* bare (110) face of GaAs, surface As atom (bonded to 3 Ga, and to Si of the adsorbate; 0.4 Å below the adsorbate-free surface's top heavy atom) beside reacted SiH2I2 (split into H2ISi (on As) and I (on Ga)), coverage 0.74 per nm²: PBEsol ΔSCF on r²SCAN+rVV10 geometries (remark: its lab check passed, but had no case like this; other products may be lower) ΔEB(As 3d5/2) relative to the substrate line 0.51 eV
* amorphous mixed oxide of indium, gallium and zinc in the atomic proportions 10:1:1, O atom (neighbours Zn at 1.96 Å (which has 4 O), In at 2.15 Å (5 O), In at 2.27 Å (6 O), In at 2.33 Å (6 O); 2.14 Å from the defect) at an O vacancy (charge +2; the missing O was bonded to 2 In and 2 Zn; nearest metals Zn at 2.2 Å, In at 2.3 Å, In at 2.5 Å, Zn at 2.5 Å and In at 3.4 Å), 1 eV broadening, energy scale calibrated to ZnO's measured peak: LAK with a full core hole on r²SCAN geometries (remark: such values missed their lab check; a learned potential made the glass) E_onset (O K-edge, σ = 0.25 Mb) 531.06 eV, intensity-weighted mean energy of the O K-edge absorption (528–548 eV) 538.11 eV, position of the 1st of 4 absorption peaks at the O K edge 532.8 eV, absorption peak position E_peak at the O K edge (peak 2 of 4) 534.7 eV, energy of the 3rd of 4 absorption maxima at the oxygen K edge 536.8 eV, energy position of peak 4 of 4 in the O K-edge X-ray absorption near-edge structure 538.6 eV
* hexagonal La2O3(0001) hydroxylated to 10.0 OH groups/nm², surface O atom (bonded to 5 La; 3.3 Å below the adsorbate-free surface's top heavy atom) beside the adsorbed product of the step O-H* + AlMe3 → O-AlMe2* + CH4, coverage 0.83 per nm²: r²SCAN ΔSCF on r²SCAN+rVV10 geometries (remark: its lab check passed, but had no case like this; one of several forms of this termination; the surface is metastable, as it has a lower form; the product may have lower forms; a little less sure, as it converged slowly) BE(O 1s) relative to E_vac of the surface prior to adsorption (single-line experimental calibration) 531.63 eV
* SiCl2I* → SiClI* + Cl* on C49 TiSi2(021) (Si-terminated, a < c < b setting): optB88-vdW//rev-vdW-DF2 (remark: the same calculation in rev-vdW-DF2 missed its lab check; the surface itself rearranges; a bond is so stretched that an adsorbate may be little more than its pieces; further bonds break past the saddle) activation energy from the adsorbed reactant 0.03 eV
* surface reaction CO(ads) → C(ads) + O(ads) on Ir(211) with CO preadsorbed at a coverage of 9.1 nm⁻², 1.09 nm² cell: r²SCAN+rVV10//rev-vdW-DF2 (remark: the same calculation in rev-vdW-DF2 missed its lab check on clean surfaces' barriers) activation energy from the adsorbed reactant 2.84 eV, reverse reaction barrier with respect to separately adsorbed products 1.23 eV, transition-state energy relative to the gas-phase reactant 0.98 eV, transition-state destabilization relative to the clean surface, both energies referenced to the gas (positive = less stable) 1.59 eV
* amorphous gallium-zinc oxide (1:5 Ga:Zn), O atom (bonded to 5 Zn; 3.65 Å from the defect) at interstitial H (charge +1; as a hydroxyl; nearest metals Ga at 2.5 Å, Zn at 2.6 Å, Zn at 2.9 Å, Zn at 2.9 Å and Zn at 3.0 Å): r²SCAN (remark: not checked against measurements; a learned potential made the glass; without the cell's charged background, about 0.2 eV higher per unit of positive charge; with the core hole its sign may differ) ΔEB(O 1s, initial state) with respect to the pristine-film O average 0.03 eV, O 1s binding energy shift in the initial-state approximation, relative to the same atom without the defect 0.30 eV
* 6-atom Nb cluster on the Ti(0001) surface, lowest flat-lying form: PBEsol (remark: the program warned about an electronic state; the slab's magnetism may be an artefact) min. d(Nb–Nb), intracluster 2.45 angstrom, shortest bond length to surface Ti 2.48 angstrom, Hirshfeld net spin population N↑ − N↓ of the cluster 0.0 μ_B, metal–support adhesion energy of the whole cluster, with the free cluster held in its adsorbed shape (positive if bound) 21.69 eV
* silicon dangling bond with back bonds to two oxygen atoms and one silicon atom near the interface of SiO2 with Si0.75Ge0.25(110) strained to match the silicon lattice, 1.4 Å into the amorphous SiO2 from interface 1, total charge 0, reaction: Si-H + NH3 → Si-NH2 + H2: RPBE (remark: one path at one site in one model; an end point may not be fully relaxed; more than one step, with one saddle converged; not checked against measurements) energy barrier from the initial state to the transition state 0.88 eV, reverse reaction barrier 0.88 eV
* cubic BAs [F-43m], interstitial W, neutral, 1e20 defects/cm³: r²SCAN + T-matrix and Boltzmann transport (remark: this method missed its lab check; rough, as a distortion around the defect is nearly unstable) reduction in lattice thermal conductivity at 300 K 95 %, additional thermal resistivity at 300 K 13 m K/kW
* amorphous In-Ga oxide (In:Ga = 1:2), O atom (bonded to 3 In; 3.53 Å from the defect) at an O vacancy holding one H (charge -1; as H on metal; the missing O was bonded to 3 Ga; nearest metals Ga at 1.6 Å, In at 2.2 Å, Ga at 2.3 Å, Ga at 2.9 Å and Ga at 3.4 Å): r²SCAN (remark: not checked against measurements; a learned potential made the glass; metals trap two of the electrons, and in HSE06 such forms are almost never as stable as charge +1; without the cell's charged background, about 0.2 eV higher per unit of positive charge; with the core hole its sign may differ) ΔEB(O 1s, initial state) with respect to the pristine-film O average -0.67 eV, O 1s binding energy shift in the initial-state approximation, relative to the same atom without the defect -0.57 eV
* gaseous ZnMe(GeH3), name: (germyl)(methyl)zinc: G0W0@ωB97X-D3(BJ)//ωB97X-D3(BJ) (remark: not checked against measurements) binding energy of occupied level 2, counted from the highest, with levels of like energy grouped 11.5 eV, binding energy of occupied level 3, counted from the highest, with levels of like energy grouped 11.8 eV, binding energy of occupied level 4, counted from the highest, with levels of like energy grouped 13.7 eV, binding energy of occupied level 5, counted from the highest, with levels of like energy grouped 16.7 eV, binding energy of occupied level 6, counted from the highest, with levels of like energy grouped 17.0 eV, binding energy of occupied level 7, counted from the highest, with levels of like energy grouped 18.0 eV
* amorphous gallium-zinc oxide (1:2 Ga:Zn), O atom (bonded to 4 Zn at 1.93 to 2.04 Å), defect-free, quenched sample 5: LAK on r²SCAN geometries (remark: such values missed their lab check; a learned potential made the glass) oxygen-17 quadrupolar coupling C_Q 3.22 MHz
* solid C8H24B2N2 (SMILES CC(C)(C)[NH+]1[BH2-][NH+](C(C)(C)C)[BH2-]1), molecular crystal, space group Pbca, 4 formula units per primitive cell: rev-vdW-DF2 (remark: this method missed its lab check on differences between like compounds; this functional's sublimation energies depend on the pseudopotentials) static sublimation energy without vibrational contributions 98.9 kJ mol⁻¹, enthalpy of sublimation at 298 K 94.7 kJ mol⁻¹, E_coh (relative to isolated molecules at the in-crystal geometry) 101.2 kJ mol⁻¹, single-molecule energy change on optimisation in vacuo from the solid-state geometry -2.2 kJ mol⁻¹
* fragmentation of surface-bound Al(CH3)2Cl into Al(CH3)Cl and CH3 adsorbates on Al-terminated Al3Ti(110) after preadsorption of 6.4 × 10¹⁴ I atoms/cm², 1.4 nm² cell: RPBE//rev-vdW-DF2 (remark: the surface itself rearranges; the layer rearranges into a lower form than its reference; an adsorbed state may be short-lived; the layer has a lower arrangement that the search missed; the barrier may be too high, as the path starts above the reactants' lowest state; counts from the reactant's rearranged layer; the top may be too high, as its layer is in a higher form than the reactant's; DFT didn't follow the whole path; the reactant is unbound in this method, so this means little) activation energy from the adsorbed reactant 2.64 eV
* α-cristobalite SiO2(101) with 4.9 single silanols per nm², band of the O-H stretch of OH bonded to Si (one mode per cell) at the reacting site before the step O-Hf(C5H5)(OH)2* + H2O → O-Hf(OH)3* + CpH (earlier: HfCp(NMe2)3 binds at O-H and loses NMe2 as HNMe2, then H2O replaces the grafted group's NMe2 with OH, releasing HNMe2 (twice)), 1.6 nm² cell: rev-vdW-DF2 mean bond distance of the stretching bonds 0.976 angstrom
* amorphous gallium-zinc oxide (1:1 Ga:Zn), O atom (bonded to 2 Ga and 1 Zn; 2.78 Å from the defect) at interstitial H (charge +1; as a hydroxyl; nearest metals Zn at 2.2 Å, Zn at 2.5 Å, Ga at 2.7 Å, Zn at 2.7 Å and Ga at 2.8 Å): r²SCAN (remark: such values missed their lab check; a learned potential made the glass; includes a lasting rearrangement of the glass) oxygen-17 quadrupolar coupling C_Q 6.34 MHz, electric field gradient asymmetry parameter 0.27